DFT results

ordered Cs0.625Na0.375Te (Cm) by r²SCAN (remark: doubtful: it includes the strain energy of another functional's geometry) → mixing enthalpy with respect to Pbam NaTe and Pbam CsTe 29.64 meV/atom